DFT results

Q: What does PBEsol give for an ordered alloy with B substituting for 1 of 32 Si atoms in Si in Fd-3m (neutral Si31B supercell, space group I-43m, uniaxial tension along [111], all other stress components relaxed)?
A: The true tensile stress (at 1% tensile strain) is 1.61 GPa, the true tensile stress (at 2.5% tensile strain) is 4.01 GPa, the true tensile stress (at 5% tensile strain) is 7.96 GPa, the true tensile stress (at 7.5% tensile strain) is 11.7 GPa, the true tensile stress (at 10% tensile strain) is 15.1 GPa and the true tensile stress (at 12.5% tensile strain) is 17.9 GPa.

Q: What does r2SCAN give for the Ti_Al–S_Al pair (with S off-center) in Al in Fm-3m (108-site supercell, pair separation 2.42 Å, lattice-site separation 2.82 Å, 4 common host neighbors, S coordinated by 5 Al)?
A: The shortest S-Al distance is 2.55 Å and the displacement of S off the lattice site is 0.46 Å.

Q: What does scalar-relativistic r²SCAN give for a free pair of neutral phosphorus and thallium atoms (best candidate found for the electronic ground state)?
A: The highest occupied orbital energy (0.25 Å apart) is -2.63 eV, the highest occupied orbital energy (0.3 Å apart) is -3.55 eV, the highest occupied orbital energy (0.35 Å apart) is -3.19 eV, the highest occupied orbital energy (0.4 Å apart) is -1.64 eV, the highest occupied orbital energy (0.45 Å apart) is -2.39 eV and the highest occupied orbital energy (0.5 Å apart) is -2.40 eV.

Q: What does DD-PBE0 give for the N-for-O substitution in amorphous In-Ga oxide with 1 In to every 5 Ga (O site, host d(O–Ga) = 1.89, 1.93, 2.06, 2.28 Å, EF = E_CBM, μ = ½E(N2) and ½E(O2)) (remark: a learned potential made the glass; not checked against measurements, and a related check on crystals missed; one site in one model)?
A: The formation energy (charge -1) is 3.22 eV.

Task: estimate the rev-vdW-DF2//r²SCAN+rVV10 result for the reaction Al(TMEDA)* + 3 F* → Al vacancy + AlF3(TMEDA)(g) (TMEDA = tetramethylethylenediamine) at a top Al atom (originally bonded to 2 O and 2 F) on amorphous Al2O3 with 7.2 F per nm² (1.11 nm² cell) (remark: not checked against measurements; one patch of a glass that a learned potential made; the surface is metastable, as it has a lower form).
Answer: desorption energy of the etch product 2.71 eV

Task: estimate the r²SCAN ΔSCF result for a hydroxyl's O at an O vacancy holding two H (charge +2) in amorphous phase of In-Ga-Zn-O with 2:1:1 cation stoichiometry (remark: a learned potential made the glass; without the cell's charged background, about 0.2 eV higher per unit of positive charge; some sites include a lasting rearrangement of the glass).
Answer: core-level O 1s binding-energy shift (relative to its element's mean in the defect-free film, mean over 7 sites) 1.69 eV, core-level O 1s binding-energy shift (relative to its element's mean in the defect-free film, lowest of 7 sites) 1.20 eV and core-level O 1s binding-energy shift (relative to its element's mean in the defect-free film, highest of 7 sites) 2.13 eV

Task: estimate the transition-state theory on rev-vdW-DF2//r²SCAN+rVV10 result for the reaction [C4H9S]* + Ta(NMe2)5 → NMe2* + [C4H9S]Ta(NMe2)4 (Ta(NMe2)5 = pentakis(dimethylamido)tantalum) at a full inhibitor layer of butanethiol (bound by BuSH → C4H9S* + ½ H2; 6.1 per nm²) on bare Cu(111) slab (A = 1.48 nm², P = 10 Pa) (remark: not checked against measurements; a surface atom is drawn up, over an unknown barrier; an inhibitor lifts off the surface, over an unknown barrier; from a constrained structure, not a true saddle; includes a rearrangement of the surface; the final products' energy is unknown; the top may be a constrained point on the way into the layer; with estimated vibrations).
Answer: log10 of the net rate per site in s⁻¹, ignoring competing reactions (150 °C) -30.9, log10 of the net rate per site in s⁻¹, ignoring competing reactions (250 °C) -25.3 and log10 of the net rate per site in s⁻¹, ignoring competing reactions (350 °C) -21.5

Q: What does r2SCAN give for an O atom (bonded to 1 Ga and 2 Zn; 3.05 Å from the defect) at an O vacancy (charge +2; the missing O was bonded to 1 Ga and 3 Zn; nearest metals Zn at 1.9 Å, Zn at 2.4 Å, Ga at 2.8 Å, Zn at 3.0 Å and Zn at 3.1 Å) in amorphous phase of In-Ga-Zn-O with 1:3:6 cation stoichiometry (remark: not checked against measurements; a learned potential made the glass; without the cell's charged background, about 0.2 eV higher per unit of positive charge; with the core hole its sign may differ)?
A: The initial-state O 1s binding-energy shift (relative to its element's mean in the defect-free film) is -0.06 eV and the initial-state O 1s binding-energy shift (relative to the same atom without the defect) is 0.25 eV.

Q: What does LDA give for wurtzite AlN with substitutional Hf (8.33% of cations) and substitutional C (8.33% of anions) (σ = 0, single SQS configuration, Al44Hf4C4N44)?
A: The longitudinal sound speed along c at open circuit is 9.42 km/s.

Task: estimate the scalar-relativistic MP2 result for a free pair of neutral silicon and scandium atoms (lowest state found, referenced to the free atoms) (remark: not checked against measurements).
Answer: interaction energy (1.6 Å apart) 4.689 eV, interaction energy (1.8 Å apart) 0.840 eV, interaction energy (2 Å apart) -0.761 eV and interaction energy (2.2 Å apart) -1.233 eV

Q: What does r²SCAN+rVV10 give for SiBr4 adsorbed on a bare TiSi2 (C54) (001) slab (non-dissociative adsorption, θ = 0.64 nm⁻²) (remark: not checked against measurements; partly dissociated, with a bond stretched by over 18%; the thin slab distorts; the surface is metastable, as it has a lower form; at best metastable, as a reacted form is lower in r2SCAN+rVV10)?
A: The adsorption energy (negative if bound) is -2.98 eV.

Task: estimate the HSE06 result for an N vacancy close to the Si3N4/Al0.25Ga0.75N interface for the two polar orientations of Al0.25Ga0.75N (depth 3.7 Å in a-Si3N4 from interface 2 with the N face (000-1) of Al0.25Ga0.75N, site with 3 Si neighbours) (remark: one site in one model; includes a wider rearrangement of the stack; the carrier is trapped on other atoms nearby; not converged with the cell's size; this method missed its lab check).
Answer: transition level above valence band of Al0.25Ga0.75N (0/-1) 1.94 eV, transition level below conduction band of Al0.25Ga0.75N (0/-1) 1.78 eV, transition level above valence band of amorphous Si3N4 (0/-1) 1.30 eV and transition level below conduction band of amorphous Si3N4 (0/-1) 3.14 eV

Q: What does HSE06 give for interstitial C in monoclinic HfO2 in P21/c (charge -1, spin 1/2, about C1 symmetry, nucleus: C with 1 O at 1.43 Å and 3 Hf at 2.17 to 2.51 Å, part of the defect and with the most spin) (remark: this charge is never the stable one)?
A: The principal ¹³C hyperfine value (smallest in size) is -11.3 MHz, the principal ¹³C hyperfine value (middle in size) is -17.3 MHz, the principal ¹³C hyperfine value (largest in size) is 155 MHz and the core-polarization part of the isotropic ¹³C hyperfine coupling is -63.8 MHz.

Task: estimate the rev-vdW-DF2//r²SCAN+rVV10 result for the reaction Hf(C2H5)2* + F* + Zn(C2H5)2(g) → Hf(C2H5)3* + ZnF(C2H5)(g) at a top Hf atom (originally bonded to 6 F) on amorphous HfF4 (1.39 nm² cell) (remark: not checked against measurements; one site of one small amorphous model).
Answer: reaction energy of the ligand's uptake 1.65 eV

Task: estimate the LAK on r²SCAN geometries result for a Zn atom (bonded to 3 O; to 4 O without the defect; 2.49 Å from the defect) at an O vacancy (charge 0; the missing O was bonded to 1 In, 1 Ga and 2 Zn; nearest metals Ga at 1.7 Å, In at 1.8 Å, Zn at 2.5 Å, Zn at 2.6 Å and Ga at 3.4 Å) in amorphous InGaZnO4 cooled from the melt at 270 K/ps (remark: such values missed their lab check; a learned potential made the glass).
Answer: quadrupole coupling C_Q of ⁶⁷Zn 48.3 MHz

Task: estimate the ωB97M-V//ωB97X-D3(BJ) result for the gas-phase dissociation ZnMe(CH2Ph)⁺ → Zn(CH2Ph) + CH3⁺ (remark: not checked against measurements).
Answer: dissociation energy at 0 K 5.24 eV